DFT results

Within PBE, ZrTi$_2$N$_3$ in Immm, no. 71 (+1% biaxial strain in the (010) plane, other dimensions held) is found to have an average DOS within approximately ±0.2 eV of the Fermi level of 0.437 states/eV per atom, an E$_{strained}$ − E$_{unstrained}$ of 3.942 meV atom⁻¹ and a direction-averaged in-plane stress σ$_{ip}$ (positive for tension) of 5.961 GPa.

Within PBEsol, a nanosheet of CuO is found to have an average DOS within approximately ±0.2 eV of the Fermi level of 0.435 states/eV per atom.

TaVN2 in P-6m2 (+1% biaxial strain in the (0001) plane) was studied in r2SCAN, where its average DOS within approximately ±0.2 eV of the Fermi level equals 0.068 states/eV per atom, its E$_{strained}$ − E$_{unstrained}$ equals 4.763 meV atom⁻¹ and its direction-averaged in-plane stress σ$_{ip}$ (positive for tension) equals 7.814 GPa.

Within PBE, Co$_7$Pd$_3$ in P3m1, no. 156 (+1% uniaxial strain along [1-100], other dimensions held) is found to have an average DOS within approximately ±0.2 eV of the Fermi level of 0.952 states/eV per atom, a spin polarization ratio near the Fermi energy of -68.08 %, a largest on-site spin moment of 1.909 μB, an E$_{strained}$ − E$_{unstrained}$ of 1.082 meV atom⁻¹ and a uniaxial stress (+ tensile, − compressive) of 2.941 GPa.

Cu$_2$AuSb in F$\bar{4}$3m, no. 216 was studied in PBEsol, where its average DOS within approximately ±0.2 eV of the Fermi level equals 0.477 states/eV per atom and its mean carrier speed at the Fermi energy equals 5.503 10⁵ m/s.

Within r2SCAN, Se in C2/m, no. 12 (remark: doubtful: the k-mesh, or the interpolation on it, may be too coarse) is found to have an average DOS within approximately ±0.2 eV of the Fermi level of 0.147 states/eV per atom.

hcp Nb in P63/mmc was studied in revPBE, where its average DOS within approximately ±0.2 eV of the Fermi level equals 1.435 states/eV per atom and its mean carrier speed at the Fermi energy equals 4.603 10⁵ m/s.

Within PBE, Ni$_2$In$_5$ in I4/mmm, no. 139 (at 8 GPa) (remark: doubtful) is found to have an average DOS within approximately ±0.2 eV of the Fermi level of 0.422 states/eV per atom.

SrCd$_3$O$_4$ in Pm$\bar{3}$m, no. 221 (on the lattice of SrEu3O4) was studied in PBEsol (remark: doubtful), where its average DOS within approximately ±0.2 eV of the Fermi level equals 0.049 states/eV per atom.

Within PW91, CrNbN$_2$ in P4/mmm, no. 123 is found to have an average DOS within approximately ±0.2 eV of the Fermi level of 0.443 states/eV per atom, a mean carrier speed at the Fermi energy of 6.088 10⁵ m/s, a spin polarization ratio near the Fermi energy of 4.97 % and a largest on-site spin moment of 2.648 μB.

CsCl-type YAu was studied in PBEsol, where its average DOS within approximately ±0.2 eV of the Fermi level equals 0.605 states/eV per atom, its mean carrier speed at the Fermi energy equals 6.042 10⁵ m/s, its VRH shear modulus G equals 35.52 GPa, its VRH Young's modulus equals 94.82 GPa, its C$_{11}$ equals 138.8 GPa and its C$_{12}$ equals 73.97 GPa.

Within PBE, Co3Pd5Ni2 in P3m1 (+3% uniaxial strain along [11-20], other dimensions held) is found to have an average DOS within approximately ±0.2 eV of the Fermi level of 1.397 states/eV per atom, a spin polarization ratio near the Fermi energy of -68.56 %, a largest on-site spin moment of 2.037 μB, an E$_{strained}$ − E$_{unstrained}$ of 9.203 meV atom⁻¹ and a uniaxial stress (+ tensile, − compressive) of 6.963 GPa.

Within PBEsol, PbHgTe$_2$ in R$\bar{3}$m, no. 166 is found to have an average DOS within approximately ±0.2 eV of the Fermi level of 0.351 states/eV per atom and a mean carrier speed at the Fermi energy of 7.054 10⁵ m/s.

SnP in I4mm, no. 107 (-2% biaxial strain in the (001) plane) was studied in PBE, where its average DOS within approximately ±0.2 eV of the Fermi level equals 0.242 states/eV per atom, its mean carrier speed at the Fermi energy equals 13.54 10⁵ m/s, its E$_{strained}$ − E$_{unstrained}$ equals 10.99 meV atom⁻¹ and its direction-averaged in-plane stress σ$_{ip}$ (positive for tension) equals -4.053 GPa.

Within LDA, ZrWSi in Ima2, no. 46 is found to have an average DOS within approximately ±0.2 eV of the Fermi level of 0.538 states/eV per atom.

Within PBEsol, Pt$_3$Ag$_3$SnSb in Pmm2, no. 25 is found to have an average DOS within approximately ±0.2 eV of the Fermi level of 0.423 states/eV per atom.